Task: estimate the r2SCAN result for an isolated Sb impurity in TaNbC₂ in R3̄m.
Answer: heat of solution of Sb on Nb's site 4.77 eV, heat of solution of Sb on Nb's site at saturation 4.77 eV and change of volume by one atom of Sb on Nb's site 5.0 Å³